Computed values

## MnPF (space group P-1)
DFT-r2SCAN results
CBM effective mass: 1.00 m₀

## tetragonal Ti2FeNiRh2Al2 (space group P-4m2, No. 115)
DFT-r2SCAN results
mean Bader charge on titanium atoms: 1.45 e
mean Bader charge on iron atoms: -0.92 e
mean Bader charge on nickel atoms: -1.01 e
mean Bader charge on rhodium atoms: -2.21 e
mean Bader charge on aluminum atoms: 1.72 e

## monoclinic BaSrLuBiO6 (space group Pc, No. 7)
DFT-r2SCAN results
number of 5p electrons per barium atom in filled states: 5.9
mean energy of the filled barium 5p states measured from the valence band edge: -10.33 eV
number of 5d electrons per lutetium atom in filled states: 1.3
mean energy of the filled lutetium 5d states measured from the valence band edge: -2.30 eV
number of 4f electrons per lutetium atom in filled states: 14
mean energy of the filled lutetium 4f states measured from the valence band edge: -1.49 eV

## MgAs4 (space group P21/c)
r2SCAN shifted to the HSE06 gap results
computed E_onset − E_g: 0.57 eV
direct absorption edge (α = 10 μm⁻¹): 1.99 eV
direct absorption coefficient at 589 nm: 11 per μm
ideal solar cell efficiency η (thickness L = 0.5 μm, direct absorption): 15.3 %

## monoclinic PtTeS (space group C2/m, No. 12)
r2SCAN+rVV10 results
wavelength at the reflectance minimum: 690 nm
reflectance at the dip: 50 %

## orthorhombic Sc3PtC (space group Imma, No. 74)
DFT-r2SCAN results
number of 3d electrons per scandium atom in filled states: 1.7
occupied Sc 3d band center relative to the Fermi level: -2.18 eV
number of 5d electrons per platinum atom in filled states: 9.0
occupied Pt 5d band center relative to the Fermi level: -3.35 eV
number of 2p electrons per carbon atom in filled states: 3.6
occupied C 2p band center relative to the Fermi level: -2.30 eV

## K2OsBr6 (space group I4/mmm)
r2SCAN+rVV10 results
EFG V_zz (K): -0.33 ×10²¹ V/m²
asymmetry parameter of the electric field gradient at K: 0.00
absolute value of eQV_zz/h at the potassium nucleus: 0.478 MHz
highest zero-field quadrupole resonance frequency of the K nuclei: 0.239 MHz

## cubic Cs4SnGe3Cl12 (space group Im-3m, No. 229), Sn-119 Moessbauer spectrometry
r2SCAN+rVV10 results
Sn Mössbauer shift δ (w.r.t. CaSnO3 or SnO2): 4.14 mm/s
Mössbauer quadrupole splitting of tin: 0.00 mm/s